vdW-DF2 gives NO adsorbed at the bare TiN(111) surface terminated by Ti atoms (molecular adsorbate, areal density 1.08 nm⁻²) (remark: the program warned about an electronic state) a d_min(N_ads-Ti_surf) of 1.95 angstrom.